First-principles data

Formula; Space group; System; Theory; Remark; Result
tetragonal Hf2TiGe2; P4/mbm, #127; -; PET-OMat-S (machine-learned potential); -; incompressibility 133 GPa
Ba2Ga3Ge; P6/mmm; -; r2SCAN meta-GGA; -; "density ρ 5.452 g cm⁻³; average nearest-neighbour interatomic distance 2.878 Å; a 8.741 Å; unit-cell parameter c 5.123 Å; mean nearest-neighbour (NN) distance of gallium for a coordination number of 3 2.521 Å; mean nearest-neighbour (NN) distance of germanium for a coordination number of 3 2.530 Å"
palmierite-type strontium orthovanadate; -; substitutional sodium on the strontium site (10-fold site), 1/6 substitution; r2SCAN meta-GGA; -; substitution energy E_sub 5.59 eV
tetragonal NbRu2Cu; P4/mmm, #123; neutral copper-on-niobium antisite, 32-atom supercell, elemental reference states; GGA-PBEsol; -; defect formation energy 2.31 eV
hexagonal SrMgZn; P-6m2, #187; -; r2SCAN meta-GGA; -; elastic-constant Debye temperature TD 209.6 K
RhTeBr; P3m1; sheet, 3 layers; MGGAC; doubtful; CBM depth below vacuum 4.21 eV
monoclinic Pt4Ni3Al2; C2/m, #12; substitutional gold on the platinum site (next to 4 Al, 4 Ni and 4 Pt), 1/16 substitution; r2SCAN+rVV10; -; DOS near EF (about ±0.4 eV) 0.930 states/eV per atom
Ge3Si2C3; Fmm2; -; HSEsol; -; "calculated largest gap near EF 0.832 eV; calculated occupied-unoccupied gap 0.832 eV"